Simulation summary

Compound  Space group  Case  Method  Remark  Result  experimental value
splitting of adsorbed HCN into adsorbed CH and one N adatom on the Si-terminated (112) face of tetragonal WSi₂ precovered with nitrogen at an areal density of 12.1 atoms/nm²  -  1.24 nm² cell  harmonic transition-state theory on optB88-vdW//rev-vdW-DF2  the same calculation in rev-vdW-DF2 missed its lab check on clean surfaces' barriers; the surface itself rearranges; the layer rearranges into a higher form than its reference, and a lower one may exist; the layer has a lower arrangement that the search missed; the barrier may be too high, as the path starts above the reactants' lowest state; the saddle has no imaginary mode on a rigid slab; counts from the reactant's rearranged layer; the top may be too high, as its layer is in a higher form than the reactant's; may include a further rebuilding of the surface; a lower path, on which other bonds change too, may exist; the barrier may be too low, as DFT didn't follow the whole path  log10 of the backward rate constant in s⁻¹ (300 °C, per site at unit coverages) -7.9  -
alpha-quartz SiO₂  P3₂21, no. 154  Os_Si defect, charge -1, spin 3/2, about C2 symmetry, nucleus: Si with 4 O at 1.60 to 1.62 Å, 3.03 Å from the atom with the most spin, mean of 2 alike  DD-PBE0 on HSE06 geometries  the isotropic part lacks core polarization  isotropic ²⁹Si hyperfine coupling a -3.24 MHz; axial ²⁹Si hyperfine coupling b (A∥ = a + 2b) -0.73 MHz  -
(0001) face of bare ruthenium  -  ordered monolayer of the carboxylic acid C12H25NO2 (R-COOH → RCOO* + ½ H2, R = 11-aminoundecyl), 3.97 molecules per nm², 1 per cell  optB88-vdW on rev-vdW-DF2 geometries  this kind of calculation missed its lab check; such changes were mostly too negative; noisy by about 0.05 eV  change in work function on coating -2.53 eV  -
(0001)-oriented β-Si₃N₄ with surface concentrations of 6.0 × 10¹⁴ NH₂/cm² and 6.0 × 10¹⁴ NH/cm²  -  Cl atom (in a molecule with no bond to the surface; bonded to Hf; one of 2 alike) of intact adsorbed HfCp2Cl2, coverage 0.67 per nm²  r2SCAN ΔSCF on r2SCAN+rVV10 geometries  not checked against measurements  core-level Cl 2p3/2 binding-energy shift (relative to Cl bonded to Hf in gaseous HfCp2Cl2) -1.08 eV; initial-state part of the Cl 2p3/2 shift (relative to Cl bonded to Hf in gaseous HfCp2Cl2) -0.41 eV; final-state (screening) part of the Cl 2p3/2 shift (relative to Cl bonded to Hf in gaseous HfCp2Cl2) -0.67 eV  -
4H-SiC  P6₃mc, no. 186  Mg_Si–V_C center, 4H polytype, charge -1, Cs symmetry, local vibrational mode: the 2nd highest of 3, mostly of atoms other than the defect's Mg, in a phonon gap  DFT (r2SCAN)  -  share of the mode's kinetic energy (on a C 2.12 Å from the defect's Mg) 0.36; share of the mode's kinetic energy (on a C 2.09 Å from the defect's Mg, the higher in share of 2 such) 0.08; share of the mode's kinetic energy (on a nearby C, the higher in share of 2 such) 0.07; share of the mode's kinetic energy (on a nearby C, the lower in share of 2 such) 0.07; share of the mode's kinetic energy (on a C 2.09 Å from the defect's Mg, the lower in share of 2 such) 0.05  -
6L MoS₂ (AbA/CaC/AbA/BcB/AbA/BcB)  -  sites lettered from the bottom, anions in capitals  rev-vdW-DF2  not checked against measurements  valence band maximum relative to the vacuum above -5.554 eV; conduction band minimum relative to the vacuum above -4.651 eV  -
antipolar orthorhombic (Pbca) HfO2 with N on 3.12% of the anion sites and H on 3.12% of the anion sites  -  stress-free, Hf32O60N2H2 cell  DFT (PBEsol)  not checked against measurements  energy relative to the polar Pca21 phase -16.5 meV per formula unit  -
an α-In2Se3-type monolayer of Ga2Se2Te (Se-Ga-Te-Ga-Se from the bottom)  -  relaxed from a polar start, fourfold metal below and sixfold above  DFT (PBEsol)  not checked against measurements; the polar form is unstable; another form is lower than the polar one  lattice constant 3.846 Å  -
hydrolytic cleavage of the zinc–sulfur bond of the ZnS model compound Zn(OH)(H₂O)₂-SH by H₃O⁺ in aqueous acid  -  3 further explicit waters, etchant at 1 mol/L, hydrolysis  LC-ωPBE-D3(BJ)/SMD//B3LYP-D4  this method missed its lab check; the change with temperature is unreliable; the metal has fewer neighbors than in many solids, so may react far more easily than its film; the metal may hold too few waters; ωB97M-V's barriers on metals are below measured ones  log10 of the Eyring rate per bond in s⁻¹ (80 °C, 1 mol/L of etchant) 3.2; log10 of the Eyring rate per bond in s⁻¹ (160 °C, 1 mol/L of etchant) 5.1  -
wurtzite CdS  P6₃mc, no. 186  Re_Cd defect  r2SCAN+rVV10  -  distance from the Re atom to its nearest neighbour, S (charge +3) 2.25 Å; displacement of the Re atom from the lattice site (charge +3) 0.02 Å; distance from the Re atom to its nearest neighbour, S (charge +2) 2.27 Å; displacement of the Re atom from the lattice site (charge +2) 0.01 Å; distance from the Re atom to its nearest neighbour, S (charge +1) 2.30 Å; displacement of the Re atom from the lattice site (charge +1) 0.03 Å  -
adsorbate-free rutile-type TiO₂(110)  -  ordered monolayer of the carboxylic acid C12H24O3 (R-COOH → RCOO* + H*, R = 11-hydroxyundecyl, H* on a surface anion)  r2SCAN+rVV10 on rev-vdW-DF2 geometries  this kind of calculation missed its lab check; sensitive to the slab's thickness; at one density or more, not every molecule is bonded to the surface; at one density or more, protons moved, so the layer isn't quite the equation's product  packing density with the lowest energy per molecule (out of 2.61, 3.49 and 5.23) 2.61 molecules/nm²  -
bare MgO(100) surface  -  Xe atom (no bond to the surface) of reacted XeF2 (split into Xe (with no bond to the surface) and 2 × F (on Mg)), coverage 0.71 per nm²  r2SCAN+rVV10  other products may be lower  height above the adsorbate-free surface's top heavy atom 3.4 Å  -
the reaction HCHO* → CH2* + O* on Co/Si-terminated CoSi2(110)  -  -  harmonic transition-state theory on optB88-vdW//rev-vdW-DF2  the same calculation in rev-vdW-DF2 missed its lab check on barriers  log10 of the forward rate constant in s⁻¹ (200 °C) 5.9; log10 of the forward rate constant in s⁻¹ (300 °C) 7.2; log10 of the forward rate constant in s⁻¹ (400 °C) 8.0; log10 of the backward rate constant in s⁻¹ (300 °C, per site at unit coverages) -4.6; log10 of the reaction probability per collision from the gas (300 °C) 0.0  -
(110) face of bare tantalum  -  ordered monolayer of the thiol C6HF5S (R-SH → RS* + ½ H2, R = pentafluorophenyl)  BEEF-vdW on rev-vdW-DF2 geometries  this kind of calculation missed its lab check; at one density or more, a packing with broken molecules is lower, so the layer may not last; at one density or more, a ring has leant over, and binds through its carbons  packing density with the lowest energy per molecule (out of 3.26, 3.72 and 4.35) 3.72 molecules/nm²  -
gaseous NiPr2  -  name: diisopropylaminyl radical  G0W0@ωB97X-D3(BJ)//ωB97X-D3(BJ)  not checked against measurements  binding energy of occupied level 7 (counted from the highest, with levels of like energy grouped) 12.9 eV; binding energy of occupied level 8 (counted from the highest, with levels of like energy grouped) 13.8 eV; binding energy of occupied level 9 (counted from the highest, with levels of like energy grouped) 14.2 eV; binding energy of occupied level 10 (counted from the highest, with levels of like energy grouped) 14.5 eV; binding energy of occupied level 11 (counted from the highest, with levels of like energy grouped) 14.9 eV; binding energy of occupied level 12 (counted from the highest, with levels of like energy grouped) 15.3 eV  -
In-Ga-Zn oxide (amorphous, 3:1:2 metal atomic ratio)  -  In atom (neighbours O at 2.05, 2.06, 2.13, 2.17 and 2.20 Å; nearest metal In at 3.38 Å; 5.12 Å from the defect) at an O vacancy with one H 2.7 Å away (charge 0; as H on metal; the missing O was bonded to 1 In, 1 Ga and 2 Zn; the metals nearest to the vacant site are Ga at 1.7 Å, In at 2.0 Å, Zn at 2.8 Å, Zn at 3.0 Å and Zn at 3.0 Å)  LAK on r2SCAN geometries  a learned potential made the glass; it may ionize in a larger cell; this form is never the stable one in HSE06  net s spin on the atom (in its PAW sphere) 0.003 electrons; net p spin on the atom (in its PAW sphere) 0.003 electrons; net d spin on the atom (in its PAW sphere) 0.001 electrons  -
Si₂H₆(ads) → SiH₃SiH₂(ads) + H(ads) on Si-terminated PtSi(011), axes b < a < c, at an Si precoverage of 15.8 nm⁻²  -  1.58 nm² cell  r2SCAN+rVV10//rev-vdW-DF2  the same calculation in rev-vdW-DF2 missed its lab check on clean surfaces' barriers; the search may have missed a lower arrangement of the layer; the clean surface was searched harder than the layer  energy of the transition state less that on the clean surface, both relative to the gas 0.43 eV  -
HCl on Ni/Si-terminated NiSi(111) with 2.6 preadsorbed H atoms/nm²  -  1.16 nm² cell  r2SCAN+rVV10//rev-vdW-DF2  the same calculation in rev-vdW-DF2 missed its lab check on clean surfaces  adsorption energy (negative if bound) -0.24 eV; change in adsorption energy from the clean surface (positive if weaker) 0.06 eV  -
glassy Ta₃N₅  -  reaction Ta-N + H2 → Ta-H + H-N of one molecule with one Ta-N bond, at one 2.18 Å bond picked as typical, with the attacked Ta bonded to 6 N, and the leaving N to 3 Ta at angles of 92° and 95° to the bond  PBE0-D3(BJ) on r2SCAN+rVV10 geometries  barely checked against measurements; a learned potential made the glass; probably about 0.2 eV too low, to judge by coupled cluster on molecules; the search is unsure in glasses with a metal; includes the molecule's move from another atom, where it may react more easily; the attacked bond doesn't fully break  activation barrier (from the molecule's lowest state beside the bond) 0.66 eV  -
gaseous CoCp(vtms)  -  name: (cyclopentadienyl)(vinyltrimethylsilane)cobalt  ωB97X-D3(BJ)  -  Hirshfeld charge on the Co atom 0.21 e; Hirshfeld charge on the cyclopentadienyl ligand -0.15 e; Hirshfeld charge on the vinyltrimethylsilane ligand -0.06 e; Hirshfeld spin population on the Co atom 1.97; Hirshfeld spin population on the cyclopentadienyl ligand 0.13; Hirshfeld spin population on the vinyltrimethylsilane ligand -0.10  -
amorphous indium-zinc oxide (5:1 In:Zn)  -  O atom (bonded to 4 In at 2.14 to 2.29 Å), defect-free, quenched sample 3  DFT (r2SCAN)  such values missed their lab check; a learned potential made the glass  quadrupole coupling C_Q of ¹⁷O 1.62 MHz; field-gradient asymmetry η 0.07  -
amorphous In-Ga-Zn oxide (In:Ga:Zn = 2:1:2)  -  O atom (bonded to 2 In and 2 Ga at 1.98 to 2.33 Å), defect-free, quenched sample 6  HSE06 on r2SCAN geometries  such values missed their lab check; a learned potential made the glass  quadrupole coupling C_Q of ¹⁷O 1.89 MHz  -
(0001) face of bare cobalt  -  ordered monolayer of the alcohol C10H5F17O (R-OH → RO* + ½ H2, R = 1H,1H,2H,2H-perfluorodecyl), 3.17 molecules per nm², 1 per cell  r2SCAN+rVV10 on rev-vdW-DF2 geometries  not checked against measurements; uncertain by about 0.2 μB  change in the ferromagnetic slab's spin moment on coating 0.6 μB per molecule  -
amorphous Ta30Si45C25  -  melt-quenched  LDA on PBEsol geometries  some light atoms bonded to each other; not fully relaxed; a learned potential made the glass  density of states at the Fermi level 0.36 states/(eV atom)  -
amorphous In-Ga-Zn oxide (In:Ga:Zn = 5:1:3)  -  In atom (bonded to 5 O; 3.73 Å from the defect) at an O vacancy holding one H (charge -1; as H on metal; the missing O was bonded to 2 In and 2 Zn; nearest metals In at 1.7 Å, In at 2.0 Å, Zn at 2.3 Å, Zn at 2.9 Å and Ga at 3.6 Å)  HSE06 on r2SCAN geometries  such values missed their lab check, which had only other elements; a learned potential made the glass; it may ionize in a larger cell; metals trap two of the electrons, and in HSE06 such forms are almost never as stable as charge +1  quadrupole coupling C_Q of ¹¹⁵In 161 MHz  -
Al₃Sc  Pm3̄m, no. 221  randomly distributed substitutional Ni on Al sites, 12.0 per 100 lattice sites, or 16% of the Al sites  r2SCAN on PBEsol geometries  -  rough share of the projected density of states at the Fermi level (on Sc) 45 %; rough share of the projected density of states at the Fermi level (on Al) 16 %; rough share of the projected density of states at the Fermi level (on Ni) 39 %  -
O vacancy in the interfacial region between HfO₂ and the Ga-terminated GaAs(001) substrate  -  2.3 Å into the amorphous HfO2 from interface 2, the lower cation-terminated (001) face of GaAs against HfO2, at a site bonded to 3 Hf, Fermi level at the VBM of GaAs, against O2 molecules  HISS  one site in one model; the defect moves or rebonds away from this site; a charge may be bound only by the small cell; not checked against measurements  formation energy (charge +1) 4.69 eV  -
Si  -  Al_Si–B_Si center, net spin 1 μB at charge -1 and 0 μB at charge -2  HISS  the pair isn't bound at some charges; such values missed their lab check  relaxation energy (charge -1, from the geometry of charge -2) 0.19 eV; Huang Rhys factor (charge -1, from the geometry of charge -2) 5.6; effective phonon energy (charge -1, along the -1/-2 configuration coordinate) 34 meV; relaxation energy (charge -2, from the geometry of charge -1) 0.25 eV; Huang Rhys factor (charge -2, from the geometry of charge -1) 5.6; effective phonon energy (charge -2, along the -1/-2 configuration coordinate) 45 meV  -
gas-phase reaction NbCl5(AsH3) → NbCl5 + AsH3  -  -  a collision-limit estimate on CCSD(T)//PBE0-D3(BJ)  not checked against measurements; at the collision or kT/h limit  log10 of an upper bound on the high-pressure rate constant in s⁻¹ (300 °C) 13.1  -
ZnO  -  Pd_Zn defect, charge +2, spin 1, about C3v symmetry, nucleus: Zn with 4 O at 1.94 to 2.01 Å, 3.37 Å from the atom with the most spin, mean of 6 alike  PBEsol on HSE06 geometries  -  quadrupole coupling eQVzz/h of ⁶⁷Zn 16.3 MHz; net spin on the atom (in its Voronoi cell) 0.018 electrons  -
monoclinic HfO2  P21/c  Si on Hf's site next to W on Hf's site, net spin 1 μB at charge -1 and 2 μB at charge -2, in a metastable form at charge -2  HISS  may be a broken-symmetry spin state  mass-weighted displacement ΔQ between the charge states (-1/-2) 1.92 amu^½ Å; largest displacement of an atom between the charge states (-1/-2) 0.13 Å  -
BAs  F4̄3m, no. 216  under a constant hydrostatic pressure of 4 GPa  DFT (r2SCAN)  -  lattice constant a 4.743 Å  BAs (F-43m) at ambient pressure: a = 4.777 Å